[PET-OMAD-S (machine-learned potential)] CaIrSn (P4/nmm), pressure: 4.5 GPa (remark: without LO-TO splitting): top zone-centre optical mode = 225 cm^-1
[MACE-MPA-0 (machine-learned potential)] Co6N (P-31m) (remark: without LO-TO splitting): top zone-centre optical mode = 475 cm^-1
[GFN1-xTB (tight binding)] Ga3AlAs3Sb (R3m), +3.6% shear strain between [0001] and [1-100] (remark: without LO-TO splitting): top zone-centre optical mode = 327 cm^-1
[PET-OMat-S (machine-learned potential)] HfNbPd (P4/nmm) (remark: without LO-TO splitting): top zone-centre optical mode = 206 cm^-1